Simulation summary

When YGaC [Cmcm] is calculated with vdW-DF-cx, the cell volume per atom is 15.7 Å³ per atom. When CsK8Br (10-11) [R3m] is calculated with r²SCAN+rVV10, the E_surf is 0.15 J/m². We ran strained cells' levels (r²SCAN, without spin-orbit coupling) on Ag2PdO2 [Immm] (temperature: 300, bands: hse06, carriers: electrons, doping: 19) and found that its CBM deformation potential E_def is 3.9 eV. When Sc3InO6 [Pcca] (wavelength: 193, thickness: 1200, diameter: 40, bias: 3, gap: HSE06, bands: semilocal) is calculated with a photodiode's simulation (drift-diffusion, with HSE06's gap and AMSET on r²SCAN's bands), the photodiode f_3dB is 13.19 GHz, the quantum efficiency η at λ = 193 nm is 100 %, the bandwidth-efficiency product (BEP) is 13.19 GHz and the saturation current density J_sat is 2182.6 A/cm². When Fe4B6O13 [I-42m] is calculated with r²SCAN+U, the calculated VBM–CBM gap is 2.73 eV. When KNaLa2Zn4As4O2 [P4mm] (temperature: 300) is calculated with Boltzmann equation in PET-MAD, on a structure that the potential relaxed and DFT didn't, the relative coherence contribution to the lattice thermal conductivity at 300 K (BTE, machine-learned potential) is 6.70 %, the four-phonon scattering fraction for heat-carrying phonons at 300 K (BTE, MLIP) is 8.8 %, the MFP below which phonons contribute 50% of κ_lat at 300 K (ML potential, BTE) is 10.4 nm, the lattice thermal conductivity along the a axis at 300 K from the Boltzmann transport equation with a machine learning interatomic potential is 3.75 W m-1 K-1, the b-axis lattice thermal conductivity at 300 K (machine-learned interatomic potential, phonon BTE) is 3.75 W m-1 K-1 and the κ_L along c at 300 K (MLIP-BTE) is 0.56 W m-1 K-1. We ran r²SCAN+rVV10 on NaCaHgBi [F-43m] and found that its B_0 is 34 GPa. We ran phonons alone in r²SCAN, at 300 K on Sc7B8O3 [R-3m] (spin-orbit: if heavy) and found that its intrinsic (phonon-limited) resistivity ρ at 300 K is 27.68 μΩ cm and its electronic mean free path ℓ at T = 300 K from r²SCAN, with any spin–orbit coupling correction included is 8.0 nm. When Th6Mn23-type Zr6Fe23 [Fm-3m] is calculated with r2SCAN, the ρ is 7.51 g/cm^3, the formation energy with respect to competing phases is 5 meV atom⁻¹, the cohesive energy is 5.01 eV per atom and the density of states at the Fermi level is 0.57 per eV per atom. When SrY3Te3I2 [P3m1] is calculated with r²SCAN+rVV10, the E_f is -1.63 eV per atom. We ran r²SCAN+rVV10 on SrCuPF [P4/nmm] and found that its cell volume per atom is 16.9 Å³ per atom. When MoTeSe [P-3m1] (temperature: 900, bands: hse06, carriers: electrons, doping: 19) is calculated with strained cells' stresses (r²SCAN+rVV10), the longitudinal modulus used as AMSET input is 87 GPa.